Simulation summary

compound; space group; method; result
Cd3S2Te; C2/m; DFT-r2SCAN; average distance from Te to its 6 nearest neighbors 2.986 Å
PbCdSnTe2Se; Cm; DFT-PBEsol; "average distance from Te to its 6 nearest neighbors 3.112 Å; average distance from Se to its 6 nearest neighbors 3.008 Å"
Sn2Ge2Te3Se; Cm; DFT-PBE; "average distance from Te to its 6 nearest neighbors 3.139 Å; average distance from Se to its 6 nearest neighbors 3.115 Å"
Sn3GeTeSe3; Cm; DFT-PBEsol; "average distance from Te to its 6 nearest neighbors 3.003 Å; average distance from Se to its 6 nearest neighbors 2.997 Å"